HSE06-D3(BJ)//r2SCAN+rVV10 gives the reaction BH3(g) → BH2* + H* (dissociative adsorption) at the two atoms of one dimer (bare Si and bare Si) on clean Si(001)-2x1, one subsurface Ga just under the site (slab model with a 2.36 nm² lateral cell) (remark: not checked against measurements) an adsorption energy before reaction, E(adsorbed) − E(separated) of -2.16 eV and an energy change on going from the separated reactants to the product of -2.05 eV.
r²SCAN predicts that Al-site Ag (Ag_Al) in sapphire (aluminum(III) oxide) (ground-state configuration in each charge state) (remark: not checked against measurements) has a V_rel (q = -1, E_F = VBM) of 11.9 Å^3 and a V_rel (q = -1, E_F = CBM) of 3.9 Å^3.
scalar-relativistic r2SCAN gives a neutral V atom interacting with a neutral Bi atom in vacuum (lowest state found, positive when the dipole vector (− to +) points toward Bi) a dipole moment at R = 1.3 Å of -1.47 D, a dipole moment at R = 1.4 Å of -1.15 D, a dipole moment at R = 1.5 Å of -1.00 D, a dipole moment at R = 1.6 Å of -1.63 D, a dipole moment at R = 1.8 Å of -2.51 D and a dipole moment at R = 2 Å of -3.04 D.
r2SCAN-D4//ωB97X-D3(BJ) gives the gas-phase DEA channel Pt(CO)2(OH2) + e⁻ → Pt(CO)(OH2)⁻ + CO (remark: not checked against measurements) a thermochemical threshold at 0 K of 0.57 eV.
HSE06 gives In-site Hg (Hg_In) in c-diindium trioxide (ground-state configuration in each charge state) (remark: not checked against measurements) a minimum eigenvalue of the elastic dipole tensor P(q = +1), electron chemical potential at the VBM (positive for a defect that expands the host) of -1.6 eV, an elastic dipole tensor, middle principal component, q = +1, E_F at VBM, positive if the defect expands the lattice of 4.6 eV and a largest principal value of the elastic dipole tensor in charge state +1 with the Fermi level at the VBM (positive for lattice expansion) of 9.1 eV.
LDA predicts that rutile TiO2 with 4 interstitial H and 1 Ti vacancy in 16 formula units (lowest arrangement found, stress-free, space group C2/m, the ideal rutile cell's axes a ≤ b, single domain at 0 K and fixed strain) (remark: the same calculation in r2SCAN+rVV10 missed its lab check; functionals disagree over twofold along one direction; functionals disagree on whether it's polar; undoped rutile TiO2 comes out much too soft) has a mean zero-frequency dielectric permittivity ε(0) of 148, an a-axis static dielectric constant of 107, a static relative permittivity along the b axis of 107 and a c-axis static κ of 232.
LAK on r2SCAN geometries gives a Ga atom (neighbours O at 1.83, 1.84 and 1.86 Å; nearest metal Ga at 3.20 Å; 1.77 Å from the defect) with the most spin in its sphere at an O vacancy (charge +1; the missing O was bonded to 1 In and 2 Ga; nearest metals Ga at 1.8 Å, Ga at 2.1 Å, In at 2.3 Å, In at 3.1 Å and In at 3.5 Å) in indium gallium oxide (amorphous, 2 In per 1 Ga) (remark: not checked against measurements; a learned potential made the glass; it may ionize in a larger cell; the isotropic part lacks core polarization; this form is never the stable one in HSE06) a ⁶⁹Ga Fermi-contact hyperfine constant of 1579 MHz, a principal ⁶⁹Ga hyperfine coupling constant of smallest magnitude of 1516 MHz, a gallium-69 principal hyperfine parameter A of intermediate magnitude of 1518 MHz and a ⁶⁹Ga hyperfine tensor eigenvalue of greatest magnitude of 1704 MHz.
TASK gives V_O + 2 H near the a-HfO2/a-InGa3Zn2O8 interface (z = 1.4 Å into amorphous InGa3Zn2O8, with z = 0 at interface 1) (remark: one site in one model; one charge is only metastable; the glass itself may hold the carrier; the passivant doesn't stay bonded at the defect; includes a wider rearrangement of the stack; the same calculation in HSE06 missed its lab check) a defect level (+3/+2) above E_V of a-InGa3Zn2O8 of -0.50 eV.
ωB97X-D3(BJ) predicts that gaseous In(SiCl3)Cl2⁻ (doublet, anion of: dichloro(trichlorosilyl)indium) has a ZPE of 0.207 eV, a lowest harmonic vibrational wavenumber of 20 1/cm and a highest harmonic frequency of 536 1/cm.
RPBE predicts that host-atom diffusion along the Σ9 (221)[1-10] symmetric tilt CSL boundary in Ag (fcc) (remark: the same calculation in r2SCAN missed its lab check; may depend on the cell's width) has a change in diffusion activation energy from bulk to boundary (direction of lowest activation energy) of -0.60 eV.
r²SCAN gives B in an interstitial position (B_i) in gallium monoarsenide (GaAs) (in the most stable geometry along its diffusion pathway) (remark: a rival form or path lies close; this method missed its lab check) a minimum eigenvalue of the elastic dipole tensor P(q = +1), electron chemical potential at the VBM (positive for a defect that expands the host) of 1.1 eV, an elastic dipole tensor, middle principal component, q = +1, E_F at VBM, positive if the defect expands the lattice of 7.9 eV and a largest principal value of the elastic dipole tensor in charge state +1 with the Fermi level at the VBM (positive for lattice expansion) of 16.8 eV.
DD-PBE0 gives V_O in a-In-Ga-Zn-O (In:Ga:Zn = 1:4:1) (mean across sites) (remark: a learned potential made the glass; may be too deep; leaves out levels buried in the valence band, so may be too shallow; some of its traps are shallow in r2SCAN, and may ionise in a larger cell) an E_KS − E_CBM for the filled defect level, q = 0 of -2.98 eV.
GGA-PBEsol gives the Ru adatom on Al/Ru-terminated Os2Al3-type Ru2Al3(103) (ideal cut, lowest-energy termination) (remark: the same calculation in r2SCAN missed its lab check on pure metals' adatoms; a lower path may exist; uses lower magnetic states in which it wasn't relaxed) a migration barrier across [010] of 2.34 eV and a sum of formation and migration energies for diffusion across [010], stoichiometric composition at 300 °C of 3.42 eV.
r2SCAN-D4//ωB97X-D3(BJ) predicts that the gas-phase dissociative ionization e⁻ + GeHEt2 → GeEt2 + H⁺ + 2 e⁻ (remark: not checked against measurements) has a thermochemical threshold at 0 K of 16.06 eV.
rev-vdW-DF2 predicts that Zn–C2H5 bond cleavage in adsorbed Zn(C2H5) to give adsorbed fragments on Ru(0001) has a d(Zn–C) at the transition state for the bond being cleaved of 2.08 angstrom, a transition-state imaginary-mode wavenumber with immobile slab atoms, sign dropped of 92 1/cm, a net Bader charge of the adsorbate at the transition state of 0.12 e and a ΔE_ZPE‡ for the forward reaction of -0.05 eV.
r²SCAN gives intermetallic ZrPd2 in I4/mmm, No. 139 (remark: the lattice has imaginary phonons at 295 K in one or more functionals) a lattice parameter a of 3.444 angstrom and a unit cell dimension c of 8.686 angstrom. Experiment gives it a = 3.41 Å (MoSi2 type).
binary-encounter-Bethe (BEB) theory on Hartree-Fock orbitals with an ωB97M-V threshold gives gaseous Zn(NEt2) (name: (diethylamido)zinc) (remark: not checked against measurements) a total electron-impact ionization cross section at 8 eV of 0.124 Å², a total electron-impact ionization cross section at 10 eV of 0.748 Å², a total electron-impact ionization cross section at 12 eV of 1.40 Å², a total electron-impact ionization cross section at 15 eV of 2.85 Å², a total electron-impact ionization cross section at 20 eV of 6.10 Å² and a total electron-impact ionization cross section at 30 eV of 10.9 Å².
DD-PBE0 gives V_O in a-In-Ga-Zn-O (In:Ga:Zn = 10:1:1) (Δμ = 0 relative to ½O2, E_F = CBM, sample 5 with 177 atoms) (remark: a learned potential made the glass; not checked against measurements) an E_f + E_m (lowest formation energy, long-range migration barrier), q = +2 of 2.98 eV.
transition-state theory with Eckart tunneling on PW6B95-D3(BJ)//ωB97X-D3(BJ) predicts that the gas-phase reaction MoOF4 + C6H5OH → MoO(OC6H5)F3 + HF (second reactant: a molecular model of a phenolic hydroxyl; surface modeled: an oxidised carbon mask, or a resist) (remark: not checked against measurements) has a log10 of the high-pressure-limit rate constant (cm³ molecule⁻¹ s⁻¹) at 100 °C of -18.3, a log10 of the high-pressure-limit rate constant (cm³ molecule⁻¹ s⁻¹) at 200 °C of -17.7, a log10 of the high-pressure-limit rate constant (cm³ molecule⁻¹ s⁻¹) at 300 °C of -17.2 and a log10 of the high-pressure-limit rate constant (cm³ molecule⁻¹ s⁻¹) at 400 °C of -16.9.
RPBE//rev-vdW-DF2 gives the reaction Ni(dmap)2* → Ni(CH3N(CH3)CH2C(CH3)O)(dmap)* + H* on Ni/Si-terminated NiSi(111) (dmap: 1-dimethylamino-2-propoxide) an E_TS − E_IS, with the adsorbed reactant as initial state of 0.77 eV and an apparent activation energy relative to the gas-phase reactant of 0.37 eV.
LDA predicts that wurtzite AlN with 6.25% Zn and 2.08% Mo on the cation sublattice (zero pressure, one Al44Zn3MoN48 SQS) (remark: not checked against measurements) has a lattice parameter a of 3.105 angstrom and a c-axis length of 4.959 angstrom.
scalar-relativistic PBE0 gives a neutral Ar atom interacting with a neutral Bi atom in vacuum (lowest electronic state found, relative to the separated-atom limit) (remark: not checked against measurements; lacks spin-orbit coupling, which matters here) a V(r = 1.6 Å) of 21.48 eV, a V(r = 1.8 Å) of 10.68 eV, a V(r = 2 Å) of 5.566 eV, a V(r = 2.2 Å) of 3.171 eV, a V(r = 2.4 Å) of 2.086 eV and a V(r = 2.6 Å) of 1.271 eV.
r2SCAN+rVV10 with PBEsol's Born charges and ε∞ predicts that anatase-type TiO2 with Ti-site co-doping by 1 Sc and 1 V per 8 formula units (lowest in energy of the arrangements tried, relaxed to σ_ij = 0, P-42m space group, ideal anatase frame with a ≤ b, one domain, fixed-strain response at 0 K) (remark: this method missed its lab check) has a mean zero-frequency dielectric permittivity ε(0) of 49.1, an a-axis static dielectric constant of 58.1, a static relative permittivity along the b axis of 58.1 and a c-axis static κ of 31.0.
ωB97M-V//ωB97X-D3(BJ) predicts that the gas-phase ion-pair formation e⁻ + BH(OMe) → B(OMe)⁺ + H⁻ + e⁻ (remark: not checked against measurements) has a thermochemical threshold at 0 K of 10.52 eV.